compound & system & functional & remark & result \\
\hline
amorphous HfO$_{2}$ surface with 6.7 nm⁻² OH, modified by OH→Cl replacement at 3.3 nm⁻² & recoil ejection of HfCl from the surface, HfCl (bridging ligands included) given a 14.33 eV kick normal to and out of the surface, 5 Hf-O, 1 Hf-Cl and 1 Cl-Hf bonds to the surface, Hf lying 3.39 Å below the top atom, 1.19 nm² lateral cell, 0 K, one MD run, desorbing fragment = kicked atoms with retained ligands, minus any that broke loose & r²SCAN molecular dynamics & may be off, as the trajectory didn't conserve energy well; a learned potential made the glass & departing fragment's kinetic energy normal to the surface at 14.8 fs 12.00 eV; departing fragment's kinetic energy normal to the surface at 31.3 fs 8.27 eV; departing fragment's kinetic energy normal to the surface at 52.3 fs 5.16 eV; departing fragment's kinetic energy normal to the surface at 77.8 fs 3.43 eV; departing fragment's kinetic energy normal to the surface at 107.8 fs 2.66 eV; departing fragment's kinetic energy normal to the surface at 140.8 fs 2.56 eV \\
Cl/Al(111) at a coverage of 4.8 atoms/nm² & recoil ejection of AlCl from the surface, kick along the outward normal to the group fragment of 1 Al and 1 Cl as a whole with ligands that it shared with its neighbours, which has 9 Al-Al and 1 Cl-Al bonds to the surface and whose Al lies 5.60 Å below the highest atom, 0.83 nm² cell at 0 K, one trajectory after a recoil of 5.005 eV, the departing fragment being the kicked atoms with any ligands that hung on them, less any that have broken away & r²SCAN molecular dynamics & - & departing fragment's kinetic energy normal to the surface at 14.52 fs 4.43 eV; departing fragment's kinetic energy normal to the surface at 29.34 fs 3.30 eV; departing fragment's kinetic energy normal to the surface at 45.73 fs 1.96 eV; departing fragment's kinetic energy normal to the surface at 70.41 fs 0.85 eV; departing fragment's kinetic energy normal to the surface at 107.65 fs 0.36 eV; departing fragment's kinetic energy normal to the surface at 205.04 fs 0.13 eV \\